Computed values

rev-vdW-DF2 run on a-SiO2 (4.1 OH/nm²), band of the Si-O stretch of O bonded to Ru and Si (the higher in wavenumber of 2 such; one mode per cell) at the reacting site after the step O-H* + O-Ru(EtCp)* → (O)2Ru* + EtCpH (earlier: Ru(EtCp)(dmpd) binds at O-H and loses dmpd as Hdmpd; dmpd = 2,4-dimethylpentadienyl), 1.5 nm² cell (remark: such values missed their lab check in r2SCAN+rVV10; one small patch, and a learned potential made the glass; the product may have lower forms) finished: harm. freq. = 976 cm^-1
rev-vdW-DF2 run on hydroxylated monoclinic HfO2(001), with 7.6 bridging OH per nm², band of the antisymmetric Hf-O stretch of O bonded to three Hf (mixed with the bend of OH bonded to three Hf; antisymmetric Hf-O stretch of OH bonded to two Hf; the 2nd highest in wavenumber of 3 such; one mode per cell) at the reacting site after the step O-H* + HfCl4 → O-HfCl3* + HCl, 1.1 nm² cell (remark: such values missed their lab check in r2SCAN+rVV10; the product may have lower forms; less sure, as it couples to atoms that were held) finished: harm. freq. = 579 cm^-1
GGA-PBEsol run on clean Ru(0001) surface, band of the umbrella of CH3 bonded to three Ru (one mode per cell) at the reacting site before the step Me* → CH2* + H* (earlier: Me is adsorbed alone), 1.0 nm² cell (remark: such values missed their lab check in r2SCAN+rVV10) finished: harm. freq. = 1145 cm^-1
rev-vdW-DF2 run on Si(110) covered with hydrogen except at the reacting site, band of the bend of SiH bonded to three Si (8 modes per cell) beside the reacting site before the step SnCl4(g) → SnCl3* + Cl* (at two bonded surface atoms (bare Si and bare Si)), 1.3 nm² cell finished: harmonic freq. (intensity-weighted avg.) = 603 cm^-1